Formula	Space group	Method	Result
β-GaO(OH)	Pmn21	the study of doping limits (r2SCAN, against HSE06's band edges)	n-type doping limit below the conduction band minimum 1.32 eV
orthorhombic Sr2Ge	Pnma	the study of doping limits (r2SCAN, against HSE06's band edges)	n-type doping limit below the conduction band minimum -0.603 eV; p-type doping limit above the VBM -0.30 eV
orthorhombic ThRu2P2	Pnma, #62	the study of doping limits (r2SCAN+rVV10, against HSE06's band edges)	n-type doping limit below the conduction band minimum -0.202 eV; p-type doping limit above the VBM -0.91 eV
beta-dimagnesium diphosphate	C2/m, #12	the study of doping limits (r2SCAN, against HSE06's band edges)	n-type doping limit below the conduction band minimum 2.34 eV; p-type doping limit above the VBM 1.17 eV